{"formula": "bare Ge(100), with buckled dimers (p(2×2))", "case": "surface Ge atom (bonded to 3 Ge, and to C of the adsorbate; 0.4 Å below the adsorbate-free surface's top heavy atom) beside intact adsorbed dicobalt hexacarbonyl tert-butylacetylene, coverage 0.78 per nm²", "xc": "HSE06 ΔSCF on r2SCAN+rVV10 geometries", "remark": "its lab check passed, but had no case like this; partly dissociated, with a bond stretched by over 18%; a 3p hole stands in for the 3d one", "core-level Ge 3d5/2 binding energy (from the vacuum level of the adsorbate-free surface, calibrated to one measured line) [eV]": 33.70, "core-level Ge 3d5/2 binding-energy shift (relative to the substrate's own line) [eV]": -0.12}